Simulation summary

* amorphous InGaZnO4 (cooled at 270 K/ps), In atom (bonded to 5 O; 2.74 Å from the defect) at an O vacancy (charge +2; the missing O was bonded to 3 In; nearest metals In at 2.3 Å, In at 2.5 Å, In at 2.7 Å, In at 3.2 Å and Ga at 3.5 Å): r2SCAN meta-GGA (remark: such values missed their lab check, which had only other elements; a learned potential made the glass) quadrupole coupling C_Q of ¹¹⁵In -162 MHz, field-gradient asymmetry η 0.64